Calculated properties

LDA predicts that magnesium orthostannate (C2/m) has an electron effective mass m* of 0.29 mₑ.
r²SCAN gives zinc-blende cadmium(II) sulfide (F-43m) (shear strain of +0.75% between the [110] and [001] directions) an electron effective mass m* of 0.15 mₑ. As measured, unstrained CdS (phase not stated) has an electron mass of 0.2 m_e (isotropic).
r²SCAN predicts that CuFeBr2I2 (P1) (+2% (001) biaxial strain, out-of-plane dimension fixed) (remark: doubtful: two programs disagree under PBEsol) has an electron effective mass m* of 5.20 mₑ.
r2SCAN+D3(BJ) predicts that C3I3N3 (R-3c) (at 3 GPa) has an electron effective mass m* of 0.92 mₑ.
rVV10 predicts that C10O10Mn2 (C2/c) (remark: doubtful) has an electron effective mass m* of 3.59 mₑ.
rVV10 gives C3H20N4S10 (Fmm2) an electron effective mass m* of 1.00 mₑ.
MS0 gives germyl chloride (Cmc2_1) (at a pressure of 4 GPa) an electron effective mass m* of 0.51 mₑ.
TASK predicts that Mg2Zn3S4Se (I-4m2) has an electron effective mass m* of 0.28 mₑ.
r2SCAN+D3(BJ)-ATM predicts that rubidium bromide (R3m) (at the lattice parameters of RbCl) has an electron effective mass m* of 0.36 mₑ.
PBEsol gives tetragonal strontium stannate (-3.6% [110] uniaxial strain, lateral dimensions fixed) an electron effective mass m* of 0.31 mₑ.
MGGAC gives carbon dioxide (P4_2/mnm) an electron effective mass m* of 0.71 mₑ.
M11-L predicts that KGaGeO4 (I-4) has an electron effective mass m* of 0.46 mₑ.
MS-PBEl gives Lu2Cu2SrPbS6 (Amm2) (remark: doubtful) an electron effective mass m* of 0.68 mₑ.
HSE06+D3(BJ) gives C38H22 (P2_1/c) (at a pressure of 2 GPa) (remark: doubtful: the cell isn't fully relaxed) an electron effective mass m* of 2.50 mₑ.
r2SCAN+D3(BJ) gives cyclooctasulfur monoxide (Pca2_1) (at a pressure of 4 GPa) an electron effective mass m* of 1.34 mₑ.
r2SCAN+rVV10 predicts that HgCd4Te5 (R3m) has an electron effective mass m* of 0.06 mₑ.
PBEsol gives TiGeSi2O8 (Pm) an electron effective mass m* of 0.99 mₑ.
PBEsol gives Ti2P2O9 (P21/c) (+1.6% uniaxial strain along [010]) (remark: doubtful) an electron effective mass m* of 4.57 mₑ.
r2SCAN+rVV10 predicts that zinc(II) sulfide (Cmcm) has an electron effective mass m* of 0.50 mₑ. Measurements on ZnS (phase not stated) find an electron mass of 0.28 m_e (300 K).
HSE06+D3(BJ) gives C8H7IO2Ru (P-1) an electron effective mass m* of 2.09 mₑ.
HSE03 predicts that α-B (R-3m) (+1.6% uniaxial strain along [11-20], other dimensions held) (remark: doubtful) has an electron effective mass m* of 0.64 mₑ. In experiments on unstrained B (β-rhombohedral, R-3m), the electron mass is 4.5 m_e.
r²SCAN predicts that Ag2InAsS4 (Ama2) has an electron effective mass m* of 0.75 mₑ.
LDA predicts that Ce2HfO6 (P-3m1) (-2% axial strain in the [0001] direction) (remark: doubtful) has an electron effective mass m* of 3.77 mₑ.
r²SCAN predicts that copper(I) dicyanamide (Pnma) (biaxial ε∥ = -2%, (001) plane) (remark: doubtful) has an electron effective mass m* of 0.69 mₑ.